With r²SCAN, we obtain for Mg4PdPt2 [R-3m] a states at the Fermi level per eV per atom of its element (Pd 4d) of 0.13 and a states at the Fermi level per eV per atom of its element (Pt 5d) of 0.12. With r²SCAN, we obtain for CrV3S6 [P6322] a states at the Fermi level per eV per atom of its element (Cr 3d) of 0.088, a states at the Fermi level per eV per atom of its element (V 3d) of 0.18 and a states at the Fermi level per eV per atom of its element (S 3p) of 0.020. Calculations on SrMg2Au4Zn [R-3m] with r²SCAN yield a states at the Fermi level per eV per atom of its element (Sr 4d) of 0.49, a states at the Fermi level per eV per atom of its element (Au 5d) of 0.038 and a states at the Fermi level per eV per atom of its element (Zn 3d) of 0.004. With r²SCAN, we obtain for Ru6Cu3Sb8 [P-3m1] a states at the Fermi level per eV per atom of its element (Ru 4d) of 0.81, a states at the Fermi level per eV per atom of its element (Cu 3d) of 0.29, a states at the Fermi level per eV per atom of its element (Sb 5s) of 0.048 and a states at the Fermi level per eV per atom of its element (Sb 5p) of 0.20.